First-principles data

With PBEsol, we obtain for B4 MgS an orientationally averaged effective hole mass (harmonic average) of 0.678 mₑ. Calculations on an isolated sheet of SnSSe with PBE+D3 yield an orientationally averaged effective hole mass (harmonic average) of 0.372 mₑ. Calculations on ordered AlP₀.₂₅As₀.₇₅ (No. 25) ((001) in-plane biaxial strain of +2.25%) with PBE yield an orientationally averaged effective hole mass (harmonic average) of 0.251 mₑ. With PW91, we obtain for CdZnTe2 (P-4m2) (-2% biaxial strain in the (001) plane) an orientationally averaged effective hole mass (harmonic average) of 0.152 mₑ, a strain energy of 4.181 meV atom⁻¹ and a direction-averaged in-plane stress σip (positive for tension) of -1.037 GPa. With PBEsol, we obtain for the yttrium scandium indium nitride YSc₂In₃N₆ (No. 156) ((0001) in-plane biaxial strain of +2%) an orientationally averaged effective hole mass (harmonic average) of 0.657 mₑ, a strain energy of 12.10 meV atom⁻¹ and a direction-averaged in-plane stress σip (positive for tension) of 7.704 GPa. With PBE, we obtain for the zinc hafnium oxide ZnHfO₃ (No. 8) an orientationally averaged effective hole mass (harmonic average) of 2.868 mₑ. Calculations on ordered Ba₀.₅Sr₀.₅TiO₃ (No. 123) (under 6 GPa pressure) with rev-vdW-DF2 (remark: doubtful) yield an orientationally averaged effective hole mass (harmonic average) of 1.135 mₑ. Calculations on ordered Cd₀.₅Zn₀.₅SnO₃ (No. 146) with r²SCAN yield an orientationally averaged effective hole mass (harmonic average) of 2.576 mₑ.